Compound; System; Functional; Remark; Adsorbate-modified work function [eV]
clean NiSi(010) slab (Miller indices referred to the Pnma cell with b shortest); intact adsorbed AlHMe2, surface concentration Γ = 0.89 nm⁻²; r²SCAN on r²SCAN+rVV10 geometries; "the thin slab distorts; the surface is metastable, as it has a lower form; partly dissociated, with a bond stretched by over 18%; at best metastable, as a reacted form is lower"; 4.60
clean Pt(111); reacted O3 (split into O2 (on Pt) and O (on Pt)), surface concentration Γ = 0.94 nm⁻²; r²SCAN on r²SCAN+rVV10 geometries; other products may be lower; 5.97